First-principles data

| compound | symmetry | system | method | lattice thermal conductivity along c at 300 K by the Boltzmann equation in HSE06 [W/(m K)] |
|---|---|---|---|---|
| monoclinic MgBe2Te3 | Cc | temperature: 300 | hybrid DFT (HSE06) | 16.41 |